DFT results

Within G₀W₀@r2SCAN, orthorhombic SrCaGe [#62] (start: r²SCAN) is found to have a least direct gap by G0W0 from r2SCAN of 1.04 eV and an excess of the least direct gap over the band gap by G0W0 from r2SCAN of 0.02 eV.
Within DFT (r2SCAN), rhombohedral Ca4VO5 [#166] is found to have a formation energy of -3.00 eV per atom.
BiHgO2I [P21/m] was studied in hybrid DFT (HSE06), where its formation energy equals -0.73 eV per atom.
Within r2SCAN+rVV10, Rb2AgTaS4 [Fddd] is found to have a density of 4.20 g/cm³, an energy above competing phases of 26 meV/atom and a cohesive energy of 4.37 eV/atom.
hexagonal CoWN2 [#194] was studied in DFT (r2SCAN), where its volume equals 9.7 Å³ per atom.
Within DFT (r2SCAN), tetragonal ThMgGa [#139] is found to have a density of 7.39 g/cm³ and a cohesive energy of 3.91 eV/atom.
Within r2SCAN+U, Cs2AgNiF6 [Pmma] is found to have a density of 5.69 g/cm³ and a states at Fermi level of 0.047 per eV per atom.
Within r2SCAN+U, NaAlSiO4 [P-3] is found to have a net magnetic moment of 0.00 μB per atom.
Within r2SCAN+D4, Hf(OH)N [Pnma] is found to have a density of 8.35 g/cm³.
tetragonal Mn2RhIr [#139] was studied in DFT-PBE, where its density equals 12.60 g/cm³, its energy above competing phases equals -2 meV/atom, its cohesive energy equals 5.51 eV/atom and its states at Fermi level equals 0.51 per eV per atom.
rhombohedral Li2MnSe2 [#166] was studied in r2SCAN+rVV10, where its calculated band gap equals 2.19 eV.
Within DFT (r2SCAN), Ni3Sn-type Ti3In is found to have a volume of 18.0 Å³ per atom.